First-principles data

| Crystal | Symmetry | Theory | Result |
|---|---|---|---|
| Na5Tb4Si4O16F | I-4 | r2SCAN meta-GGA | VB1–VB2 splitting 0.00 eV |
| Ca2ZnSn2 | C2/m, monoclinic | r2SCAN meta-GGA | Ca 3d partial density of states at the Fermi level per eV per Ca atom 0.21; Zn 3d partial density of states at the Fermi level per eV per Zn atom 0.005; Sn 5s partial density of states at the Fermi level per eV per Sn atom 0.020; Sn 5p partial density of states at the Fermi level per eV per Sn atom 0.16 |
| La4MgAg | P4/mmm | r2SCAN meta-GGA | J_s 0.11 T; spin polarisation P(E_F) 1 % |
| Ca2MnN3 | C2/c, monoclinic | r2SCAN meta-GGA | C11 173 GPa; C12 39.9 GPa; C13 68.9 GPa; C22 215 GPa; C23 59.5 GPa; C33 228 GPa |
| WCoP | Pnma, orthorhombic | r2SCAN meta-GGA | W 5d partial density of states at the Fermi level per eV per W atom 0.51; Co 3d partial density of states at the Fermi level per eV per Co atom 0.50; P 3p partial density of states at the Fermi level per eV per P atom 0.057 |
| CaBr2·6H2O | P321, trigonal | r²SCAN+rVV10 | average net Bader charge per Ca atom 1.70 e; average net Bader charge per O atom -1.25 e; average net Bader charge per H atom 0.60 e; average net Bader charge per Br atom -0.72 e |
| HfWCr | Imma, orthorhombic | r2SCAN meta-GGA | C44 95.3 GPa; C55 86.2 GPa; C66 78.8 GPa |
| Ag2Au3Zn2 | Immm, orthorhombic | r2SCAN meta-GGA | average QTAIM atomic volume of Ag 16.3 Å3; average QTAIM atomic volume of Au 19.7 Å3; average QTAIM atomic volume of Zn 12.6 Å3 |
| CaLa2MgN | P4/mmm, tetragonal | r²SCAN+rVV10 | reflectance at a wavelength of 450 nm 48 %; reflectance at a wavelength of 550 nm 45 %; reflectance at a wavelength of 633 nm 45 %; reflectance at a wavelength of 650 nm 46 % |
| Y2MgCu16 | R3m, rhombohedral | r2SCAN meta-GGA | ΔH_f -0.1 eV atom⁻¹ |
| cysteine (C3H7NO2S) | P2_1/c, monoclinic | r²SCAN+rVV10 | magnitude of e²qQ/h at the S site 42.6 MHz; position of the highest-frequency peak in the sulfur NQR spectrum 22.6 MHz |
| Ba2ScTaSe6 | Fm-3m, cubic | r²SCAN+rVV10 | density-of-states mass of conduction electrons 1.6 mₑ; conduction band effective density of states N_c at 300 K 5.1e+19 cm^-3; spacing of the two lowest CBs 0.00 eV; hole effective mass m_p* 0.75 mₑ; density-of-states mass m_d* for holes 2.0 mₑ; 300 K effective density of valence-band states N_V 7.4e+19 cm^-3 |